Simulation summary

Be2SeTe (P-4m2) by r²SCAN -> unit-cell edge length a 3.832 Å, c 5.409 Å
TaNbW2 (Fm-3m) by MS1 -> near-Fermi-level density of states (DOS, window half-width ≈ 0.2 eV) 0.677 states/eV per atom, Fermi-surface average of vF 7.254 10⁵ m/s
Pt5B2 (C2/c, monoclinic) by PBEsol -> formation enthalpy -0.20 eV per atom
Nb3In (Pm-3n), V substituting for In, 25% V by WC -> near-Fermi-level density of states (DOS, window half-width ≈ 0.4 eV) 1.082 states/eV per atom
Y2CuGa (Fm-3m), (110) surface, 4.9 Å film by mBEEF -> near-Fermi-level density of states (DOS, window half-width ≈ 0.2 eV) 0.894 states/eV per atom
BaCa2Mg (P4/mmm, tetragonal) by PBEsol -> formation enthalpy -0.01 eV per atom
In2Ga3P4As(100) slab (Imm2, orthorhombic), 8.0 Å thin film by HSE06 -> theoretical minimum direct band gap 2.072 eV
NbVO5 (P4/nmm, tetragonal) by optPBE-vdW (remark: doubtful: it includes the strain energy of another functional's geometry) -> formation enthalpy -2.73 eV per atom
ScZrBi, (001) film, about 8 Å thick (on the ordered crystal's own axes), with Li for the outermost Sc by PBEsol -> near-Fermi-level density of states (DOS, window half-width ≈ 0.2 eV) 1.241 states/eV per atom
BaAuSn (P6_3/mmc, hexagonal), Pb-on-Sn substitution, on 1 of 8 sublattice sites by PBEsol -> near-Fermi-level density of states (DOS, window half-width ≈ 0.4 eV) 0.813 states/eV per atom
Ca2AuO2Br(11-20) slab (R-3m, rhombohedral), 3.8 Å thin film by HSE06 -> IP 5.25 eV
ZrTi2VN4 (F222, orthorhombic), neutral missing Ti atom (site 2 of 2), 32-atom supercell, elemental reference states by MS-PBEl (remark: doubtful: it includes the strain energy of another functional's geometry) -> E_f 2.61 eV
Cs3RbTl2Cl10 (Pmm2, orthorhombic) by optB88-vdW (remark: doubtful: it includes the strain energy of another functional's geometry) -> mixing energy relative to Cs2TlCl5 and Rb2TlCl5 in the I4mm structure 0.820 meV per atom
Sr3Au4Al2 (C2/m, monoclinic), Cu-on-Au substitution (3-fold site), on 1 of 12 sublattice sites by r2SCAN+D3(BJ)+SOC (remark: doubtful: it includes the strain energy of another functional's geometry) -> substitution energy E_sub 1.46 eV
Y2Ag2TeS3 (Cm) by r²SCAN -> polycrystalline transverse sound velocity 2.297 km s⁻¹, elastic Debye temperature θD 266.3 K
Mn5Si3-type Ti5Si3, Au-on-Ti substitution (15-fold site), on 1 of 20 sublattice sites by r²SCAN -> substitution energy E_sub 1.49 eV
Pd3NiSe4 (P4_2/m, tetragonal), Sb-on-Pd substitution (site 1 of 2), on 1 of 12 sublattice sites by r²SCAN -> near-Fermi-level density of states (DOS, window half-width ≈ 0.4 eV) 0.224 states/eV per atom
MnPd9Au2 (P4/mmm, tetragonal), Cu-on-Au substitution, on 1 of 4 sublattice sites by r²SCAN (remark: doubtful) -> spin polarization ratio near the Fermi energy -9.13 %, net spin magnetisation per cell 11.58 Bohr magnetons
LaNiRuGe2 (I-4m2), (100) surface, 10.2 Å film by HISS -> theoretical band-gap energy 0.00 eV
Mg3Zn2Sn (P4/mmm, tetragonal), neutral antisite Zn on the Sn sublattice, 54-site supercell by PBEsol -> near-Fermi-level density of states (DOS, window half-width ≈ 0.4 eV) 0.356 states/eV per atom
VMn2Co(110) slab (Fm-3m, cubic), 6.0 Å thin film by r²SCAN (remark: doubtful) -> near-Fermi-level density of states (DOS, window half-width ≈ 0.2 eV) 0.442 states/eV per atom, spin polarization ratio near the Fermi energy -38.81 %, maximum spin magnetic moment on a single atom 3.526 Bohr magnetons
ordered SrMg0.25Zn0.75 (I4/mmm, tetragonal) by WC -> near-Fermi-level density of states (DOS, window half-width ≈ 0.4 eV) 0.710 states/eV per atom
Ca2GaSi(010) slab (Amm2, orthorhombic), 4.4 Å thin film by r²SCAN -> work function 2.06 eV
Nb3CN2 (R32, rhombohedral) by r²SCAN -> near-Fermi-level density of states (DOS, window half-width ≈ 0.4 eV) 0.352 states/eV per atom
monoclinic fergusonite LuNbO4, Sr-on-Lu substitution, on 1 of 4 sublattice sites by LDA (remark: doubtful: it includes the strain energy of another functional's geometry) -> substitution energy E_sub 4.38 eV
BaRu2Ge2(100) slab (Fddd, orthorhombic), 7.9 Å thin film by HSE06 -> near-Fermi-level density of states (DOS, window half-width ≈ 0.2 eV) 0.334 states/eV per atom
In2Ge2O7 (Fd-3m), Li substituting for Ge, 1 in 8 by r2SCAN+rVV10 (remark: doubtful: it includes the strain energy of another functional's geometry) -> substitution energy E_sub 6.81 eV
Sn3Ge7Si2 (Cm, monoclinic), Al-on-Ge substitution (site 3 of 7), on 1 of 21 sublattice sites by MS0 -> near-Fermi-level density of states (DOS, window half-width ≈ 0.4 eV) 0.120 states/eV per atom
epsilon-FeSi (P2_13, cubic), Ni-on-Si substitution, on 1 of 16 sublattice sites by MACE-MPA-0 (machine-learned potential) -> substitution energy E_sub 1.65 eV
Cd5STe2Se2 (C2/m, monoclinic) by r²SCAN -> mean atomic volume 24.6 A^3/atom
HfZr3NbN5 (I4mm), (110) surface, 6.8 Å film by PBEsol (remark: doubtful: the cells may differ in a second way, such as a distortion that only some of them made, so their differences needn't come from the stated change) -> near-Fermi-level density of states (DOS, window half-width ≈ 0.2 eV) 0.362 states/eV per atom
ZrMoGe(001) slab (Pnma, orthorhombic), 8.3 Å thin film by HSE12s -> work function 4.21 eV